Simulation summary

We ran DFT-r2SCAN on K3VO(CO3)(O2)2 (Cm, #8) and found that its rms atomic displacement of potassium per Cartesian direction at 298 K is 0.145 Å, its rms atomic displacement of vanadium per Cartesian direction at 298 K is 0.110 Å, its rms atomic displacement of carbon per Cartesian direction at 298 K is 0.116 Å and its rms atomic displacement of oxygen per Cartesian direction at 298 K is 0.141 Å.